Calculated properties

We ran optB88-vdW//rev-vdW-DF2 on the H₂(a) → 2 H(a) step on an Al₃Ta(110) slab with Al termination (remark: not checked against measurements) and found that its ΔEr (each adsorbed species calculated separately) is 0.17 eV.

When the etch step *RhF2 + *F → RhF3(g) (the Rh is an adatom, and takes F from the terrace) on Rh(111) with 1.0 F per nm² on its terrace (0.99 nm² cell) is calculated with RPBE//r²SCAN+rVV10 (remark: not checked against measurements; a structure isn't fully relaxed; its electronic state is in doubt; r2SCAN+rVV10's magnetism here may be an artefact; the open-shell product is less sure), the reaction energy to the separated products is 2.31 eV, the product desorption energy is 1.90 eV and the product desorption energy, starting from its lowest-energy adsorption mode found is 2.43 eV.

When chlorine abstraction from adsorbed Al(N(CH₃)₂)3Cl by the aluminum-terminated (110) face of gamma-TiAl to leave Al(N(CH₃)₂)3 and Cl on the surface is calculated with optB88-vdW//rev-vdW-DF2 (remark: this method puts whole depositions too far uphill), the ΔEr (each adsorbed species calculated separately) is 0.20 eV.

When the reaction H2* → 2 H* on Si-terminated C54-TiSi2(111) precovered with 8.8 Si per nm² (in-plane cell area 1.36 nm²) is calculated with r²SCAN+rVV10//rev-vdW-DF2 (remark: not checked against measurements), the ΔEr (each adsorbed species calculated separately) is -0.59 eV.

We ran RPBE//rev-vdW-DF2 on CH₂NH(a) → CHNH(a) + H(a) on Ti₅Si₃(0001)-Si/Ti (remark: not checked against measurements; its magnetic state may differ from rev-vdW-DF2's; the program warned about an electronic state) and found that its ΔEr (each adsorbed species calculated separately) is -1.41 eV.

When the reaction CH2NCHC(CH2)O* + O* → CH2C(O)CHNCH* + OH* on Cu(111) is calculated with rev-vdW-DF2 (remark: not checked against measurements), the ΔEr (each adsorbed species calculated separately) is 0.19 eV.

When the reaction Mo(PhEt)2* + O* → Mo(cyclo[C(CHCH3)CHCHCHCHCH])(PhEt)* + OH* on Mo(111) (PhEt: ethylbenzene) is calculated with optB88-vdW//rev-vdW-DF2 (remark: this method puts whole depositions too far uphill), the ΔEr (each adsorbed species calculated separately) is -3.00 eV.

When the reaction B2* → 2 B* on Si-terminated IrSi(011) (axes b < a < c) is calculated with RPBE//rev-vdW-DF2 (remark: not checked against measurements), the ΔEr (each adsorbed species calculated separately) is 0.82 eV.

When the reaction Ta(NH3)Br3* → Ta(NH2)Br3* + H* on N-terminated ε-TaN(10-11) is calculated with rev-vdW-DF2 (remark: this method puts whole depositions too far uphill), the ΔEr (each adsorbed species calculated separately) is -1.14 eV.

When MoNI₃* dissociation to MoNI₂* and I* on the Mo/N termination of β-Mo₂N(001) is calculated with RPBE//rev-vdW-DF2 (remark: this method puts whole depositions too far uphill; the program warned about an electronic state), the ΔEr (each adsorbed species calculated separately) is -0.42 eV.

We ran rev-vdW-DF2//r²SCAN+rVV10 on the reaction O-H* + Si2Cl6 → O-SiCl3* + SiHCl3 on methylated a-SiO₂ slab modeling SiOCH, bearing 2.8 Si-CH₃ groups and 1.4 OH groups per nm² (A = 1.45 nm² per cell) (remark: not checked against measurements; one patch of a glass that a learned potential made; the slab may have a lower form) and found that its reaction energy to the adsorbed products, relative to the separated reactants is -1.76 eV, its reaction energy from the separated reactants to the separated products is -1.29 eV and its desorption energy of the gaseous by-product is 0.47 eV.

When the reaction Ge (second layer) + Si (top layer) → Ge (top layer) + Si (second layer) (direct exchange between the top two layers; the two bonded atoms swap places directly, with no adatom or vacancy to help) on H-covered Si(001)-2×1, strained by −3.0% in its plane (2.22 nm² cell) is calculated with HSE06-D3(BJ)//r²SCAN+rVV10 (remark: not checked against measurements), the energy of the products relative to the reactants is 0.08 eV.

We ran rev-vdW-DF2//r²SCAN+rVV10 on the reaction [C4H7O]* + Ru(dmbd)(CO)3 → [C4H7O]Ru(dmbd)(CO)2* + CO (Ru(dmbd)(CO)3 = tricarbonyl(2,3-dimethylbutadiene)ruthenium) at a full inhibitor layer of butanal (bound by butanal → C4H7O* + ½ H2; 3.8 per nm²) on bare Ru(0001) (1.57 nm² cell) (remark: not checked against measurements; a spectator ligand has slipped on or left its metal) and found that its reaction energy from the separated reactants to the separated products is 2.41 eV.

We ran r²SCAN+rVV10//rev-vdW-DF2 on the reaction Pt(MeCp)(CH3)3* + O* → Pt(MeCp)(CH2)(CH3)2* + OH* on Pt(111) (remark: this method puts whole depositions too far uphill) and found that its ΔEr (each adsorbed species calculated separately) is -1.68 eV.

We ran HSE06-D3(BJ)//r²SCAN+rVV10 on the etch step HCl(g) → Cl (on 2 Sr) + H (on 1 OH) (HCl splitting its H-Cl bond, starting over Sr and O) on hydroxylated tetragonal SrTiO3(001), SrO-ended, with 3.3 OH that bridge two Sr and 3.3 lattice OH per nm² (surface area of 1.21 nm² per cell) (remark: not checked against measurements; the surface is metastable, as it has a lower form) and found that its ΔE_rxn (separated reactants → product) is -1.81 eV and its relative energy of the most energetically favourable product found for the same dissociation (separated reactants taken as zero, bonding possibly unlike that in the equation) is -2.22 eV.

When CH₂OH(ads) → HCHO(ads) + H(ads) on Al-terminated θ-phase CuAl₂(001) is calculated with optB88-vdW//rev-vdW-DF2 (remark: not checked against measurements), the ΔEr (each adsorbed species calculated separately) is -1.18 eV.